DFT results

1. hydroxylated (001) surface of monoclinic HfO2 with 7.6 bridging OH groups per nm², reacted Sn(NMe2)4 (turned into C8H25N4Sn (with H from the slab, on Hf and O)), surface coverage 0.95 nm⁻²: r2SCAN on r2SCAN+rVV10 geometries (remark: other products may be lower) shift of the vacuum level by the adsorbate (relative to the adsorbate-free surface) -0.89 eV